Formula; Space group; System; Method; Result
RhPt; P4/mmm; (101) slab, 20.3 Å thin film; GGA-PBE; "mean nearest-neighbour (NN) spacing 2.738 Å; separation of the film's two opposite outermost atomic planes 18.01 Å; shortest interatomic distance d_min 2.724 Å"
InGaS2; -; nanosheet; GGA-PBEsol; "mean nearest-neighbour (NN) spacing 2.370 Å; distance between the outermost atomic planes 4.909 Å; unit-cell parameter a 6.398 Å; average distance between In and its 4 nearest neighbours 2.547 Å; average distance between Ga and its 4 nearest neighbours 2.395 Å"
ZrTiN2; P4/mmm; (110) slab, 8.8 Å thin film; GGA-PBEsol; "mean nearest-neighbour (NN) spacing 2.112 Å; separation of the film's two opposite outermost atomic planes 6.763 Å; shortest interatomic distance d_min 2.000 Å"
WSSe; P-3m1; nanosheet, number of layers: 3; r2SCAN+D3(BJ); "mean nearest-neighbour (NN) spacing 2.450 Å; distance between the outermost atomic planes 16.01 Å; mean interlayer distance 6.391 Å"